{"formula": "reaction MoCl5* + Si* → MoCl4* + SiCl* on Si-terminated tetragonal MoSi2(112) precovered with 16.9 Si per nm²", "case": "1.24 nm² surface supercell", "xc": "harmonic transition-state theory on r²SCAN+rVV10//rev-vdW-DF2", "remark": "the same calculation in rev-vdW-DF2 missed its lab check on clean surfaces' barriers; the surface itself rearranges; the layer rearranges into a lower form than its reference; the layer has a lower arrangement that the search missed; may be too fast, as any rise to the separated fragments isn't counted", "log10 of the forward rate constant in s⁻¹ (200 °C, per site at unit coverages)": 2.1, "log10 of the forward rate constant in s⁻¹ (300 °C, per site at unit coverages)": 3.9, "log10 of the forward rate constant in s⁻¹ (400 °C, per site at unit coverages)": 5.2}
{"formula": "amorphous Si3N4 with 4.3 NH2 and 4.3 NH per nm²", "case": "tricarbonyl(trimethylenemethane)ruthenium adsorbed on a full inhibitor layer of methanesulfonic acid (bound by MeSO3H + NH2* → CH3SO3* + NH3; 3.4 per nm²), less one molecule per cell,, 1.16 nm² cell", "xc": "HSE06-D3(BJ)//r²SCAN+rVV10", "remark": "not checked against measurements; one patch of a glass that a learned potential made; the slab has a lower form", "molecular adsorption energy (negative if bound) [eV]": -0.71}
{"formula": "clean Si(001)-2×1, with its top layer of Ge", "case": "reaction N (adatom) + Ge (top layer) → N (top layer) + Ge (adatom) (an adatom's exchange into the top layer), 2.36 nm² cell", "xc": "rev-vdW-DF2//r²SCAN+rVV10", "remark": "not checked against measurements", "reaction energy [eV]": -0.86, "reaction energy (to the product, at the best site found) [eV]": -0.99}
{"formula": "low-density amorphous InGaZnO₄ (5.24 g/cm³)", "case": "O atom (bonded to 3 In; 3.98 Å from the defect) at interstitial H (charge +1; as a hydroxyl; nearest metals Zn at 2.6 Å, Zn at 2.6 Å, In at 2.8 Å, In at 2.9 Å and Ga at 3.2 Å)", "xc": "r²SCAN", "remark": "such values missed their lab check; a learned potential made the glass", "quadrupole coupling C_Q of ¹⁷O [MHz]": 5.83, "field-gradient asymmetry η": 0.12}
{"formula": "isolated neutral Rh–Ag diatomic system", "case": "b = 0 trajectory on the lowest electronic state found, as a function of relative translational energy", "xc": "scalar-relativistic r²SCAN", "remark": "not checked against measurements", "distance of closest approach (at 1000 eV) [Å]": 0.699, "distance of closest approach (at 3000 eV) [Å]": 0.502}
{"formula": "splitting of chemisorbed CH₃CH into adsorbed CH₂CH and a hydrogen adatom on Si-terminated TaSi₂(10-12)", "xc": "rev-vdW-DF2", "remark": "not checked against measurements", "reaction energy (each species adsorbed separately) [eV]": 0.01}
{"formula": "a-InGaZnO (In:Ga:Zn = 3:1:2)", "case": "metal atom (of those within 4 Å) whose 1s level changes most at an O vacancy (charge +2)", "xc": "LAK ΔSCF on r²SCAN geometries", "remark": "not checked against measurements; a learned potential made the glass; without the cell's charged background, about 0.2 eV higher per unit of positive charge; some sites include a lasting rearrangement of the glass", "core-level Zn 2p binding-energy shift (relative to its element's mean in the defect-free film, lowest of 9 sites where that is Zn) [eV]": 0.45, "core-level Zn 2p binding-energy shift (relative to its element's mean in the defect-free film, highest of 9 sites where that is Zn) [eV]": 0.97, "core-level Zn 2p binding-energy shift (relative to its element's mean in the defect-free film, mean over the 5 sites where it's bonded to 3 O) [eV]": 0.71, "core-level Zn 2p binding-energy shift (relative to its element's mean in the defect-free film, mean over the 4 sites where it's bonded to 4 O) [eV]": 0.50}
{"formula": "unsupported 6-cation-layer HfO₂ (001) slab cleaved from the monoclinic P21/c phase", "case": "with 2 adsorbed NH₃ per face in a 26 Å² surface unit cell", "xc": "PBEsol on r²SCAN+rVV10 geometries", "remark": "not checked against measurements", "surface energy (mean of both faces, relative to the crystal and free NH3 at 0 K) [J/m²]": 0.31, "energy relative to the bulk monoclinic (P21/c) phase and free NH3 at 0 K [meV per cation]": 85.8, "energy change from the bare film (per NH3 taken up, negative if favorable) [eV]": -1.140}
{"formula": "amorphous Ga-Zn oxide (Ga:Zn = 2:1)", "case": "Ga atom (neighbours O at 1.80, 1.80 and 1.92 Å; nearest metal Ga at 2.80 Å; 1.65 Å from the defect) with the most spin in its sphere at an O vacancy holding one H (charge 0; as H on metal; the missing O was bonded to 2 Ga and 1 Zn; nearest metals Ga at 1.6 Å, Ga at 1.8 Å, Zn at 2.1 Å, Ga at 3.2 Å and Ga at 3.3 Å)", "xc": "HSE06 on r²SCAN geometries", "remark": "not checked against measurements; a learned potential made the glass; this method's Ga and In couplings were 30 to 70% too small in two measured radicals; the isotropic part lacks core polarization; this form is never the stable one in HSE06", "isotropic ⁶⁹Ga hyperfine coupling [MHz]": 1062, "principal ⁶⁹Ga hyperfine value (smallest in size) [MHz]": 993, "principal ⁶⁹Ga hyperfine value (middle in size) [MHz]": 995, "principal ⁶⁹Ga hyperfine value (largest in size) [MHz]": 1197}
{"formula": "the reaction MoCp(CO)2(NO)* + O* → Mo(cyclo[CCHCHCHCH])(CO)2(NO)* + OH* on Mo(110)", "xc": "harmonic transition-state theory on RPBE//rev-vdW-DF2", "remark": "a ligand is bound by another atom than usual; a much lower path may exist; further bonds break past the saddle", "log10 of the backward rate constant in s⁻¹ (300 °C, per site at unit coverages)": 3.2}
{"formula": "amorphous In-Ga-Zn oxide (In:Ga:Zn = 2:1:2)", "case": "In atom (bonded to 6 O at 2.09 to 2.40 Å), defect-free, quenched sample 3", "xc": "r²SCAN with semicore states", "remark": "such values missed their lab check, which had only other elements; a learned potential made the glass; the sign means little, as η is near 1", "quadrupole coupling C_Q of ¹¹⁵In [MHz]": 179}
{"formula": "Si₂H₆* + Cl* → SiH₃SiH₂* + HCl* on Ru/Si-terminated CsCl-type RuSi(110)", "xc": "rev-vdW-DF2", "remark": "not checked against measurements; an adsorbate has partly split; a bond is so stretched that an adsorbate may be little more than its pieces", "reaction energy (each species adsorbed separately) [eV]": 0.86}
{"formula": "polar orthorhombic (Pca21) HfO2 with Ca on 3.12% of the cation sites and compensating vacancies on 1.56% of the O sites", "case": "(001) film at +1% biaxial strain, one quasi-random Hf31CaO63 cell, uniform polarization reversal with oxygen crossing the cation planes, through Pbcm", "xc": "HSE06 on r²SCAN+rVV10 geometries", "remark": "not checked against measurements", "switching barrier [meV per formula unit]": 199.4}
{"formula": "a-InGaZnO (In:Ga:Zn = 1:3:2)", "case": "O atom (neighbours Ga at 1.86 Å (which has 4 O), Zn at 1.89 Å (3 O), Ga at 1.99 Å (5 O); 2.43 Å from the defect) at interstitial H (charge 0; as H on metal; nearest metals Zn at 1.7 Å, Zn at 1.9 Å, Zn at 2.7 Å, In at 2.8 Å and Zn at 2.8 Å)", "xc": "LAK on r²SCAN geometries", "remark": "a learned potential made the glass; this form is never the stable one in HSE06", "isotropic ¹⁷O hyperfine coupling [MHz]": -26.5, "principal ¹⁷O hyperfine value (smallest in size) [MHz]": -9.7, "principal ¹⁷O hyperfine value (middle in size) [MHz]": -10.0, "principal ¹⁷O hyperfine value (largest in size) [MHz]": -59.9}
{"formula": "MgO", "sg": "Fm-3m", "case": "interstitial Fe, charge +2, 4 unpaired electrons, no free-carrier scattering, 1e20 defects/cm³", "xc": "PBEsol (partly with r²SCAN force constants) + T-matrix and Boltzmann transport", "remark": "the same calculation in r2SCAN missed its lab check on dopants that give free carriers; the defect's scattering is probably a little low; leaves out scattering by the defect's spin or reorientation", "lattice thermal conductivity at 200 K [W/(m K)]": 40.3, "lattice thermal conductivity at 400 K [W/(m K)]": 25.3, "lattice thermal conductivity at 600 K [W/(m K)]": 17.9}
{"formula": "c-Si", "case": "interstitial Cr neighboring Al on a lattice site (Crᵢ–Al_Si), charge +1, spin 2, about Cs symmetry, nucleus: Si with 4 Si at 2.33 to 2.41 Å and 1 Cr at 2.55 Å, 2.55 Å from the atom with the most spin", "xc": "r²SCAN on HSE06 geometries", "remark": "the isotropic part lacks core polarization", "isotropic ²⁹Si hyperfine coupling a [MHz]": 8.45, "axial ²⁹Si hyperfine coupling b (A∥ = a + 2b) [MHz]": 0.86}
{"formula": "clean InP(110)", "case": "reaction Al(CH3)3(g) → Al(CH3)2* + CH3* (dissociative adsorption; Al(CH3)2 goes to the P atom and CH3 to the In atom) at two bonded surface atoms (bare In and bare P), 1.47 nm² cell", "xc": "r²SCAN+rVV10", "change in the cell's outward dipole (at the transition state, from the surface before the step) [e Å]": 0.19, "change in the cell's outward dipole (with the products adsorbed, from the surface before the step) [e Å]": 0.26}
{"formula": "a-InGaZnO (In:Ga:Zn = 2:1:3)", "case": "O atom (bonded to 1 In, 1 Ga and 1 Zn; 3.05 Å from the defect) at an O vacancy (charge 0; the missing O was bonded to 1 In, 2 Ga and 1 Zn; nearest metals Ga at 1.5 Å, In at 1.9 Å, Zn at 2.0 Å, Ga at 2.4 Å and In at 3.2 Å)", "xc": "HSE06 on r²SCAN geometries", "remark": "such values missed their lab check; a learned potential made the glass; the sign means little, as η is near 1", "quadrupole coupling C_Q of ¹⁷O [MHz]": -4.90}
{"formula": "one N₂ molecule + free-standing holey graphene (ten-atom vacancy of two fused rings, 8 rim atoms each decorated with a single H)", "xc": "HSE06-D3(BJ) on r²SCAN+rVV10 geometries", "remark": "r2SCAN+rVV10 missed its lab check on the few such cases measured", "adsorption energy (in its physisorption well, negative if bound) [eV]": -0.127}
{"formula": "F-terminated α-Al₂O₃(0001) (15.3 F/nm²)", "case": "reaction Al(acac)* + 2 F* → Al vacancy + AlF2(acac)(g) at a top Al atom (originally bonded to 3 O and 3 F), surface unit cell of 1.37 nm²", "xc": "RPBE//r²SCAN+rVV10", "remark": "not checked against measurements", "desorption energy of the etch product [eV]": -0.87}
{"formula": "intermetallic CaIrSn₂", "sg": "#63", "case": "r2SCAN-optimized geometry with lattice parameters a < c < b", "xc": "LAK", "ballistic conductance per area (across the (001) plane) [×10¹⁵ S/m²]": 0.348, "ballistic conductance per area (across the (100) plane) [×10¹⁵ S/m²]": 0.437, "ballistic conductance per area (across the (010) plane) [×10¹⁵ S/m²]": 0.261, "ballistic conductance per area (across the (110) plane) [×10¹⁵ S/m²]": 0.417, "ballistic conductance per area (across the (101) plane) [×10¹⁵ S/m²]": 0.422, "ballistic conductance per area (across the (011) plane) [×10¹⁵ S/m²]": 0.332}
{"formula": "gaseous As2⁺", "case": "doublet, cation of: diarsenic", "xc": "ωB97X-D3(BJ)", "As-As distance [Å]": 2.154}
{"formula": "Pca2₁ ZrO₂", "case": "(101) growth plane, 0% biaxial strain", "xc": "LDA", "remark": "not checked against measurements", "lattice constant a [Å]": 5.213, "lattice constant b [Å]": 5.016, "lattice constant c [Å]": 5.031}
{"formula": "dissociation step HF(a) → F(a) + H(a) on the C49-TiSi₂(021) slab terminated by Si (bulk cell a < c < b)", "xc": "harmonic transition-state theory on RPBE//rev-vdW-DF2", "log10 of the forward rate constant in s⁻¹ (200 °C)": 10.3, "log10 of the forward rate constant in s⁻¹ (300 °C)": 10.5, "log10 of the forward rate constant in s⁻¹ (400 °C)": 10.6, "log10 of the backward rate constant in s⁻¹ (300 °C, per site at unit coverages)": 0.9, "log10 of the reaction probability per collision from the gas (300 °C)": -3.0}
{"formula": "amorphous SiO2 with 4.1 OH per nm²", "case": "reaction C6H4N3* + H2 → benzotriazole + H* at a full inhibitor layer of benzotriazole (bound by benzotriazole + OH* → C6H4N3* + H2O; 2.1 per nm²), 1.45 nm² cell, gas at 10 Pa", "xc": "transition-state theory on HSE06-D3(BJ)//r²SCAN+rVV10", "remark": "r2SCAN+rVV10 missed its lab check on layers' densities and losses; one patch of a glass that a learned potential made; the slab has a lower form", "Arrhenius activation energy of the reaction from the adsorbed state (250 °C) [eV]": 1.55, "log10 of the rate constant of the reaction from the adsorbed state in s⁻¹ (250 °C)": -5.4, "log10 of the reverse rate constant in s⁻¹ (250 °C)": -0.4, "Arrhenius activation energy of desorption of the gaseous product (250 °C) [eV]": 0.77, "log10 of the rate constant of desorption of the gaseous product in s⁻¹ (250 °C)": 9.9, "log10 of the reaction probability per collision (250 °C)": -17.6}
{"formula": "SiCl4 adsorbed on zinc-blende ZnS(110), with one H2S for each top Zn, a third of them split into SH and H", "case": "coverage 0.82 × 10¹⁴ cm⁻², molecular state", "xc": "r²SCAN+rVV10", "net Bader charge on the adsorbate [e]": -0.01, "vacuum level shift on adsorption [eV]": -0.03}
{"formula": "B-Ta2O5", "sg": "C2/c", "case": "S on O's site, on the 4e site with 2 Ta neighbours at a mean 1.91 Å", "xc": "r²SCAN with HSE06 band edges", "zero phonon line (electron capture at charge +1) [eV]": 2.81, "relaxation energy (electron capture at charge +1) [eV]": 0.99, "mean phonon energy (electron capture at charge +1) [meV]": 56, "lower bound on the Huang Rhys factor (electron capture at charge +1)": 17.7, "classical barrier to nonradiative capture (electron capture at charge +1) [eV]": 0.85, "emission width at 300 K (electron capture at charge +1) [eV]": 0.62}
{"formula": "near-interface Si dangling bond (back bonds: 2 N, 1 O) in Si₄O₅N₂ on Si(001)", "case": "1.9 Å into the amorphous Si4O5N2 from interface 1, total charge 0, reaction: Si-H → bare Si + H on a nearby anion", "xc": "HSE06 + transition-state theory with a kT/h prefactor", "remark": "one path at one site in one model; not checked against measurements", "log10 of the zero-point-corrected forward rate per second (at 125 °C)": -28.7, "log10 of the zero-point-corrected forward rate per second (at 400 °C)": -11.5, "log10 of the zero-point-corrected reverse rate per second (at 125 °C)": 6.2, "log10 of the zero-point-corrected reverse rate per second (at 400 °C)": 9.2}
{"formula": "H at the Σ13 (320)[001] symmetric tilt grain boundary in fcc Cu", "case": "interstitial, 4.34 solute atoms per nm²", "xc": "r²SCAN + Landauer transport", "remark": "this method missed its lab check on pure metals' clean boundaries; may not be converged", "specific resistance added to the clean boundary's [fΩ m²]": 0.076, "specific resistance [fΩ m²]": 0.193, "mean electron reflection probability [%]": 18.4, "Landauer conductance per area [×10¹⁵ S/m²]": 0.9516}
{"formula": "a-InGaZnO (In:Ga:Zn = 1:2:1)", "case": "Ga atom (bonded to 5 O; 3.90 Å from the defect) at an O vacancy (charge +2; the missing O was bonded to 3 Ga; nearest metals Ga at 2.0 Å, Ga at 2.1 Å, Ga at 2.2 Å, Zn at 2.7 Å and Zn at 3.1 Å)", "xc": "r²SCAN", "remark": "not checked against measurements; a learned potential made the glass; without the cell's charged background, about 0.2 eV higher per unit of positive charge; with the core hole its sign may differ", "initial-state Ga 1s binding-energy shift (relative to its element's mean in the defect-free film) [eV]": -0.29, "initial-state Ga 1s binding-energy shift (relative to the same atom without the defect) [eV]": -0.19}
{"formula": "a-InGaZnO (In:Ga:Zn = 2:1:1)", "case": "Zn atom (neighbours O at 1.87, 1.93 and 2.04 Å; nearest metal Zn at 2.68 Å; 1.93 Å from the defect) at an O vacancy (charge +1; the missing O was bonded to 2 In and 2 Zn; nearest metals Zn at 1.8 Å, Zn at 1.9 Å, In at 2.0 Å, In at 2.4 Å and Ga at 3.7 Å)", "xc": "HSE06 on r²SCAN geometries", "remark": "not checked against measurements; a learned potential made the glass; it may ionize in a larger cell; the isotropic part lacks core polarization; this form is never the stable one in HSE06", "isotropic ⁶⁷Zn hyperfine coupling [MHz]": 115, "principal ⁶⁷Zn hyperfine value (smallest in size) [MHz]": 109, "principal ⁶⁷Zn hyperfine value (middle in size) [MHz]": 113, "principal ⁶⁷Zn hyperfine value (largest in size) [MHz]": 124}
{"formula": "niobium nickel phosphide (Nb₅Ni₄P₄)", "sg": "#87", "case": "at the r2SCAN equilibrium geometry", "xc": "HSE", "mean Fermi velocity [×10⁵ m/s]": 3.70}